Calculated properties

r²SCAN+rVV10 predicts that a surface O atom (bonded to 2 Hf, and to C of the adsorbate; 0.9 Å below the adsorbate-free surface's top heavy atom) beside intact adsorbed butanal on (-111)-oriented monoclinic HfO2 after surface hydroxylation (2.3 × 10¹⁴ terminal and 2.3 × 10¹⁴ bridging OH groups/cm²) (coverage 0.76 per nm²) (remark: a bond of the surface opens) has a d_min(O–Hf) of 2.14 angstrom, a length of the longest oxygen–hafnium bond of 2.16 angstrom and an O–C(ads) bond length of 1.46 angstrom.